First-principles data

Calculations on cubic BaZrO3 [Pm-3m] with PBEsol yield a CBM effective mass of 0.48 m₀.